Simulation summary

* a parallel bilayer of GaS sliding from AbbA BccB to AbbA CaaC stacking, under a vertical pressure of 1 GPa, sites lettered from the bottom, anions in capitals: DFT (LDA) (remark: the same calculation in r2SCAN+rVV10 missed its lab check) width of a shear domain wall in the Frenkel–Kontorova model 3.38 nm
* a bilayer of WSSe (S-W-Se from the bottom) on WSSe (Se-W-S from the bottom) sliding from AbA BcB to AbA CaC stacking, at +2% biaxial strain, sites lettered from the bottom, anions in capitals: DFT (LDA) (remark: the same calculation in r2SCAN+rVV10 missed its lab check) width of a shear domain wall in the Frenkel–Kontorova model 3.53 nm